r²SCAN+rVV10 gives SnBrF3 in P4/mbm a volume of 20.4 Å³/atom.
r²SCAN gives AlNaSe2 in I4/mcm, No. 140 a shear modulus of 12.1 GPa and a Young's modulus of 32 GPa.